Computed values

DFT-r2SCAN gives the (1 3 0) face of Ti4O5 (I4/m) a vacuum work function of 2.16 eV.